Co3Fe in No. 164 / EAM (force field) (remark: without LO-TO splitting) / highest phonon wavenumber at q = 0 (without LO–TO splitting): 308 cm⁻¹
CoPt2Ni9 in P4/mmm / GGA-PBEsol / crystal density: 12.03 g/cm3 / average nearest-neighbour interatomic distance: 2.478 Å / lattice constant a: 3.563 Å / c: 10.63 Å / mean Co-site bond distance (CN = 12): 2.464 Å
In2PSb in No. 115 / GGA-PBE (remark: doubtful) / G_Hill: 21.43 GPa / polycrystalline Young's modulus (Hill): 55.60 GPa / second-order elastic constant C11: 74.34 GPa / second-order elastic constant C12: 27.92 GPa / second-order elastic constant C13: 34.70 GPa / second-order elastic constant C33: 68.56 GPa
WRuO4 in No. 47 / GGA-PBE (remark: doubtful: the average over energy may be far from the value at the Fermi level itself, and can even change the other way) / electronic DOS in a window of about ±0.4 eV centered on the Fermi energy: 0.500 states/eV per atom
Ga4PAs2Sb in No. 6, biaxially strained by -2.4% in the (001) plane / PET-MAD-S 1.6 (machine-learned potential) / E(ε) − E(0): 12.12 meV per atom / ⟨σ∥⟩ (tension positive): -3.532 GPa
B2 WMo in No. 221 / EAM (force field) / energy difference ΔE with respect to the Ama2 phase: -64.93 meV per atom
BaHfH6 in No. 12 / LDA / mean Ba-site bond distance (CN = 8): 2.486 Å
Nb4Sb2O in No. 187 / GGA-PBE (remark: doubtful: it includes the strain energy of another functional's geometry) / E_f: -0.4 eV per atom
SnHgSeTe in No. 25, -2% [001] uniaxial strain / r²SCAN / electronic DOS in a window of about ±0.2 eV centered on the Fermi energy: 0.186 states/eV per atom / average electron speed at the Fermi level: 7.225 10⁵ m/s / E(ε) − E(0): 0.639 meV per atom / uniaxial stress σ (positive in tension): -0.407 GPa
LaAs3O8 in No. 8 / LAK / theoretical minimum direct band gap: 3.210 eV
In3GaAsBi3 in Pmm2, on the lattice of In3GaAsSb3 / AM05 (remark: doubtful) / electronic DOS in a window of about ±0.2 eV centered on the Fermi energy: 0.074 states/eV per atom
CdGe2SiS5 in No. 8, lattice parameters set to PbGe2SiS5 values / HSE06@PBE / theoretical electronic band gap: 1.1 eV